First-principles data

crystal, symmetry, functional, result
RaSrP6, Cm, DFT (r2SCAN), zz component of the Ra electric-field-gradient tensor in its principal axis system -13.2 ×10²¹ V/m²; EFG asymmetry parameter η at the Ra site 0.22; zz component of the Sr electric-field-gradient tensor in its principal axis system -3.63 ×10²¹ V/m²; EFG asymmetry parameter η at the Sr site 0.72; absolute value of eQV_zz/h at the strontium nucleus 26.8 MHz; frequency of the uppermost Sr NQR line 4.27 MHz
Nb3Rh, Pm-3n, DFT (r2SCAN), zz component of the Nb electric-field-gradient tensor in its principal axis system 9.61 ×10²¹ V/m²; EFG asymmetry parameter η at the Nb site 0.00; absolute value of eQV_zz/h at the niobium nucleus 74.3 MHz; frequency of the uppermost Nb NQR line 12.4 MHz; zz component of the Rh electric-field-gradient tensor in its principal axis system 0.00 ×10²¹ V/m²
ruthenium sulfide (RuS), "P4/nmm, #129", r2SCAN+rVV10, zz component of the Ru electric-field-gradient tensor in its principal axis system 3.03 ×10²¹ V/m²; EFG asymmetry parameter η at the Ru site 0.00; absolute value of eQV_zz/h at the ruthenium nucleus 33.7 MHz; frequency of the uppermost Ru NQR line 10.1 MHz; zz component of the S electric-field-gradient tensor in its principal axis system -6.42 ×10²¹ V/m²; EFG asymmetry parameter η at the S site 0.00
francium lanthanum fluoride (Fr₃LaF₆), "C2/m, #12", DFT (r2SCAN), zz component of the La electric-field-gradient tensor in its principal axis system -2.83 ×10²¹ V/m²; EFG asymmetry parameter η at the La site 0.95; absolute value of eQV_zz/h at the lanthanum nucleus 14.1 MHz; frequency of the uppermost La NQR line 2.72 MHz
AuInSe2, P-421m, r2SCAN+rVV10, zz component of the In electric-field-gradient tensor in its principal axis system -0.71 ×10²¹ V/m²; EFG asymmetry parameter η at the In site 0.00; absolute value of eQV_zz/h at the indium nucleus 13.2 MHz; frequency of the uppermost In NQR line 2.20 MHz; zz component of the Se electric-field-gradient tensor in its principal axis system 6.10 ×10²¹ V/m²; EFG asymmetry parameter η at the Se site 0.30
C₁₉H₁₂F₄I₂O₂S, "P1̄, #2", r2SCAN+rVV10, zz component of the S electric-field-gradient tensor in its principal axis system -19.4 ×10²¹ V/m²; EFG asymmetry parameter η at the S site 0.26; absolute value of eQV_zz/h at the sulfur nucleus 32.5 MHz; frequency of the uppermost S NQR line 16.4 MHz
MgCd2O3, Cmc21, DFT (r2SCAN), zz component of the Mg electric-field-gradient tensor in its principal axis system 0.158 ×10²¹ V/m²; EFG asymmetry parameter η at the Mg site 0.36; absolute value of eQV_zz/h at the magnesium nucleus 0.758 MHz; frequency of the uppermost Mg NQR line 0.222 MHz; zz component of the Cd electric-field-gradient tensor in its principal axis system 3.87 ×10²¹ V/m²; EFG asymmetry parameter η at the Cd site 0.17
Sn₄GeSe₆, "Cc, #9", r2SCAN+rVV10, zz component of the Ge electric-field-gradient tensor in its principal axis system -3.66 ×10²¹ V/m²; EFG asymmetry parameter η at the Ge site 0.49; absolute value of eQV_zz/h at the germanium nucleus 17.4 MHz; frequency of the uppermost Ge NQR line 2.84 MHz
double perovskite Sr₂CuWO₆, -, DFT (r2SCAN), zz component of the Sr electric-field-gradient tensor in its principal axis system -3.25 ×10²¹ V/m²; EFG asymmetry parameter η at the Sr site 0.00; absolute value of eQV_zz/h at the strontium nucleus 24.0 MHz; frequency of the uppermost Sr NQR line 3.99 MHz; zz component of the Cu electric-field-gradient tensor in its principal axis system -17.1 ×10²¹ V/m²; EFG asymmetry parameter η at the Cu site 0.00
ThCr2Si2-type TlCo₂S₂, "I4/mmm, #139", DFT (r2SCAN), zz component of the S electric-field-gradient tensor in its principal axis system -0.53 ×10²¹ V/m²; EFG asymmetry parameter η at the S site 0.00; absolute value of eQV_zz/h at the sulfur nucleus 0.894 MHz; frequency of the uppermost S NQR line 0.447 MHz
Co2PdPt, Cmmm, DFT (r2SCAN), zz component of the Co electric-field-gradient tensor in its principal axis system -5.64 ×10²¹ V/m²; EFG asymmetry parameter η at the Co site 0.06; absolute value of eQV_zz/h at the cobalt nucleus 57.3 MHz; frequency of the uppermost Co NQR line 12.3 MHz; zz component of the Pd electric-field-gradient tensor in its principal axis system -2.74 ×10²¹ V/m²; EFG asymmetry parameter η at the Pd site 0.80
scandium iron germanide (Sc₂FeGe₂), "Pbam, #55", DFT (r2SCAN), zz component of the Sc electric-field-gradient tensor in its principal axis system -0.72 ×10²¹ V/m²; EFG asymmetry parameter η at the Sc site 0.11; absolute value of eQV_zz/h at the scandium nucleus 3.84 MHz; frequency of the uppermost Sc NQR line 0.822 MHz; zz component of the Fe electric-field-gradient tensor in its principal axis system -5.82 ×10²¹ V/m²; EFG asymmetry parameter η at the Fe site 0.24